First-principles data

* La3Pd4Si2 (C2/m, monoclinic): r2SCAN elastic constant (C11) 119 GPa, elastic constant (C12) 77.6 GPa, elastic constant (C13) 73.1 GPa, elastic constant (C22) 147 GPa, elastic constant (C23) 83.2 GPa, elastic constant (C33) 117 GPa
* FLa5N4 (Immm, orthorhombic): r2SCAN elastic constant (C11) 205 GPa, elastic constant (C12) 68.9 GPa, elastic constant (C13) 83.6 GPa, elastic constant (C22) 213 GPa, elastic constant (C23) 66.8 GPa, elastic constant (C33) 187 GPa
* rock-salt BiPr: r2SCAN+rVV10 volume 34.7 Å³ per atom
* Ni3Pd3Pt2 (Immm, orthorhombic): r2SCAN calculated band gap 0.00 eV
* Cu3La (Pmmn, orthorhombic): r2SCAN absorption of a small sphere in water (400 to 700 nm) 21 μm²/μm³, absorption of a small sphere in water (700 to 1350 nm) 4.0 μm²/μm³
* Br4K2Pd (P4/mmm, tetragonal): r2SCAN+rVV10 energy above hull 0.0 meV/atom, cohesive energy 3.07 eV/atom, density 3.67 g/cm³ [experimental value: density = 3.559 g/cm³]
* Cu4Si3Sr2Zn (P-4m2, tetragonal): r2SCAN colour CIELAB (L*) 80, colour CIELAB (a*) 0.00, colour CIELAB (b*) 9, colour CIELAB (C*) 9
* Pt4Si3TaY2 (P-4m2, tetragonal): r2SCAN interband ε2 (3 eV) 14, interband ε2 (5 eV) 9.3